DFT results

W₆Mo [No. 69] by DFT (PBEsol) → average volume per atom 15.6 Å^3/atom
Ga3AlP4 [P3m1] by rSCAN → average volume per atom 20.5 Å^3/atom